Calculated properties

α-Al₂O₃, substitutional Mo on the Al site by DFT-HSE06 (remark: less sure for a partly filled d or f shell; the host's gap may be too narrow) => (3+/2+) level relative to the valence band maximum 1.42 eV, (3+/2+) level's depth below the conduction band minimum 6.69 eV, (2+/1+) level relative to the valence band maximum 2.24 eV, (2+/1+) level's depth below the conduction band minimum 5.87 eV, (1+/0) level relative to the valence band maximum 3.42 eV, donor ionization energy (1+/0) 4.69 eV
Mo-site Hf in free-standing 2H-MoS₂ single layer by r2SCAN+rVV10 (remark: such values missed their lab check) => (1+/0) level relative to the valence band maximum -0.20 eV, donor ionization energy (1+/0) 1.96 eV, vacuum-aligned ε(+1/0) -6.36 eV, acceptor ionization energy (0/1-) 0.70 eV, (0/1-) level's depth below the conduction band minimum 1.07 eV, vacuum-aligned ε(0/-1) -5.46 eV
β-Ga2O3 [C2/m], Hg on Ga's site, on the Ga site with 6 O neighbours at a mean 2.00 Å, net spin 2 μB at charge +1 and 1 μB at charge 0 by DD-r2SCAN => (1+/0) level relative to the valence band maximum 1.72 eV, donor ionization energy (1+/0) 3.82 eV
amorphous BN (sp²-bonded) containing one interstitial In atom, mean over cells' lowest sites by DD-PBE0 on r2SCAN geometries (remark: not checked against measurements; the glass is a bond-switching model; charge or spin leaves the guest in some cells; this method may prefer other sites) => (2+/1+) level relative to the valence band maximum 0.28 eV
2H-MoSe₂ [P6₃/mmc], substitutional Ge on the Mo site by DFT-HSE06 => acceptor ionization energy (0/1-) 0.44 eV, (0/1-) level's depth below the conduction band minimum 0.97 eV, (1-/2-) level relative to the valence band maximum 0.96 eV, (1-/2-) level's depth below the conduction band minimum 0.45 eV
quartz (SiO₂) [P3₂21], Fe interstitial defect, net spin 4 μB at charge 0 and 3 μB at charge -1 by DFT-r2SCAN (remark: the spin is unsure; this method missed its lab check) => acceptor ionization energy (0/1-) 5.49 eV, (0/1-) level's depth below the conduction band minimum 1.12 eV
N on O's site in amorphous Ga-Zn oxide (Ga:Zn = 1:1), at an O site originally bonded to Ga at 1.83 Å, Zn at 1.97 Å, Zn at 2.07 Å, Zn at 2.31 Å by DFT-HSE06 (remark: a learned potential made the glass; not checked against measurements, and a related check on crystals missed; one site in one model) => (1+/1-) level relative to the valence band maximum 1.54 eV
cubic BN, substitutional Zn on the B site, in its lowest form at each charge by DD-r2SCAN (remark: not checked against measurements) => acceptor ionization energy (0/1-) 1.18 eV, pressure dependence of the (0/-1) level above E_V, d(E_T − E_V)/dP 2 meV/GPa, pressure coefficient of the (0/-1) transition level relative to the conduction band, as depth below the CBM 1 meV/GPa
C [Fd-3m], vacancy of C next to a vacancy of C, in its lowest form at each charge by DFT-r2SCAN (remark: the spin is unsure) => acceptor ionization energy (0/1-) 1.83 eV, pressure dependence of the (0/-1) level above E_V, d(E_T − E_V)/dP -1 meV/GPa, pressure coefficient of the (0/-1) transition level relative to the conduction band, as depth below the CBM 7 meV/GPa
AlSb [F4̄3m], Ni interstitial defect by DFT-HSE06 (remark: a lower state may be missing; spin-orbit coupling matters here, and is left out; less sure for a partly filled d or f shell; a charge may not be stable; this method missed its lab check) => (0/2-) level relative to the valence band maximum 1.62 eV, (0/2-) level's depth below the conduction band minimum 0.13 eV
substitutional Si on the Ga site in freestanding GaSe monolayer by r2SCAN+rVV10 + SOC (remark: one charge is never the lowest in HSE06 (negative U); such values missed their lab check) => (1+/0) level relative to the valence band maximum 1.85 eV, donor ionization energy (1+/0) 0.72 eV, vacuum-aligned ε(+1/0) -4.21 eV, acceptor ionization energy (0/1-) 1.93 eV, (0/1-) level's depth below the conduction band minimum 0.64 eV, vacuum-aligned ε(0/-1) -4.13 eV
rutile SnO₂, substitutional C on the Sn site by DD-RSH-CAM (remark: the host's gap may be too wide) => (1+/0) level relative to the valence band maximum 2.44 eV, donor ionization energy (1+/0) 1.70 eV
rhombohedral TiBaO₃, Ar interstitial defect by r2SCAN with HSE06 band edges (remark: the carriers may be the host's own; a lower state may be missing; the guest may have taken a host atom's site; a charge may not be stable; an unsure finite-size correction; the host's gap is unsure; the carriers probably lie mostly on the host's atoms) => (4+/3+) level relative to the valence band maximum 0.04 eV, (4+/3+) level's depth below the conduction band minimum 3.92 eV
wurtzite GaN [P6₃mc], substitutional As on the N site adjacent to substitutional As on the N site, in its lowest form at each charge by DFT-r2SCAN (remark: not checked against measurements) => (1+/0) level relative to the valence band maximum 0.89 eV, pressure dependence of the (+1/0) level above E_V, d(E_T − E_V)/dP 6 meV/GPa, pressure coefficient of the (+1/0) transition level relative to the conduction band, as depth below the CBM 30 meV/GPa
zirconium ad-atom on a single freestanding sheet of 2H-phase WS₂ by dielectric-dependent range-separated hybrid r2SCAN (remark: the same atoms are lower as another defect; a charge is only barely stable; such values missed their lab check) => acceptor ionization energy (0/1-) 2.84 eV, (0/1-) level's depth below the conduction band minimum 0.09 eV, vacuum-aligned ε(0/-1) -3.59 eV
β-SiC, C vacancy adjacent to a H interstitial defect, in its lowest form at each charge by DD-r2SCAN (remark: not checked against measurements) => (1+/0) level relative to the valence band maximum 2.18 eV, pressure dependence of the (+1/0) level above E_V, d(E_T − E_V)/dP 3 meV/GPa, pressure coefficient of the (+1/0) transition level relative to the conduction band, as depth below the CBM -4 meV/GPa
an adatom of Ti on the S face on free-standing monolayer WSSe (Janus 2H) by rev-vdW-DF2 (remark: such values missed their lab check) => (2+/1+) level relative to the valence band maximum -0.08 eV, (2+/1+) level's depth below the conduction band minimum 1.83 eV, vacuum-aligned ε(+2/+1) -5.72 eV, (1+/0) level relative to the valence band maximum 0.16 eV, donor ionization energy (1+/0) 1.59 eV, vacuum-aligned ε(+1/0) -5.48 eV
monoclinic HfO₂, substitutional N on the O site, in its lowest form at each charge by DFT-r2SCAN (remark: its two charges lie on unlike sites or axes; not checked against measurements) => (2+/1-) level relative to the valence band maximum 0.93 eV, pressure dependence of the (+2/-1) level above E_V, d(E_T − E_V)/dP 1 meV/GPa, pressure coefficient of the (+2/-1) transition level relative to the conduction band, as depth below the CBM 5 meV/GPa
substitutional N on the W site in freestanding WSi₂N₄ monolayer by r2SCAN+rVV10 + SOC (remark: such values missed their lab check) => (1+/0) level relative to the valence band maximum 0.06 eV, donor ionization energy (1+/0) 2.16 eV, vacuum-aligned ε(+1/0) -5.15 eV, acceptor ionization energy (0/1-) 1.07 eV, (0/1-) level's depth below the conduction band minimum 1.16 eV, vacuum-aligned ε(0/-1) -4.15 eV
Te_Se in free-standing monolayer 1T-ZrSe₂ by DFT-HSE06 (remark: such values missed their lab check) => (2+/0) level relative to the valence band maximum -0.19 eV, (2+/0) level's depth below the conduction band minimum 1.40 eV, vacuum-aligned ε(+2/0) -6.37 eV
diamond-cubic Ge [Fd3̄m], Si interstitial defect by DFT-HSE06 (remark: an unsure finite-size correction; a charge may not be stable; a lower state may be missing; spin-orbit coupling matters here, and is left out; this method missed its lab check) => (2+/0) level relative to the valence band maximum 0.28 eV, (2+/0) level's depth below the conduction band minimum 0.48 eV
cubic In₂O₃, substitutional S on the O site, net spin 0 μB at charge +2 and 1 μB at charge +1 by DD-r2SCAN (remark: one charge is never the lowest (negative U)) => (2+/1+) level relative to the valence band maximum 2.46 eV, (2+/1+) level's depth below the conduction band minimum 1.06 eV
zinc-blende InP, substitutional Ga on the P site, net spin 2 μB at charge 0 and 1 μB at charge -1 by DFT-r2SCAN (remark: the spin is unsure; this method missed its lab check) => acceptor ionization energy (0/1-) 0.57 eV, (0/1-) level's depth below the conduction band minimum 0.46 eV
hexagonal MoTe₂, substitutional Cl on the Te site by DD-RSH-CAM (remark: this method missed its lab check) => (1+/0) level relative to the valence band maximum 0.77 eV, donor ionization energy (1+/0) 0.37 eV